Zn on Ir's site in amorphous Ir45Ta55, mean over sites by PBEsol on r2SCAN geometries (remark: the same calculation in r2SCAN missed its lab check; a learned potential made the glass; only 2 sites gave a value; sites were chosen for an easy hop of the host's atom) => activation energy of the vacancy hop relative to Ir's own (barrier difference less binding) -0.11 eV